DFT results

Q: What does r2SCAN with semicore states give for an O atom (bonded to 2 In, 1 Ga and 1 Zn at 1.87 to 2.53 Å) in amorphous InGaZnO$_{4}$ with a low mass density of 5.53 g cm⁻³ (quenched, defect-free, sample ID 4) (remark: such values missed their lab check; a learned potential made the glass)?
A: The NQCC C_Q for ¹⁷O is 3.84 MHz.

Q: What does transition-state theory on HSE06-D3(BJ)//r2SCAN+rVV10 with a ωB97M-V cluster correction give for the etch step (*O)3Si(NH2) + HF(g) → (*O)3SiF + NH3(g) (HF replacing NH2) on (101)-oriented α-cristobalite SiO$_{2}$ with 4.9 single surface silanol groups per square nanometer (1.63 nm² supercell) (remark: r2SCAN+rVV10 missed its lab check on barriers)?
A: The log10 of the reaction rate per free site in s⁻¹ from the gas phase at 1 Torr and 250 °C is -1.0, the log10 of the reaction rate per free site in s⁻¹ from the gas phase at 1 Torr and 600 °C is 0.3, the log10 of the rate constant in s⁻¹ for passage from the adsorbed state through the TS at 25 °C is -4.6, the log10 of the rate constant in s⁻¹ for passage from the adsorbed state through the TS at 250 °C is 2.9 and the log10 of the rate constant in s⁻¹ for passage from the adsorbed state through the TS at 600 °C is 6.9.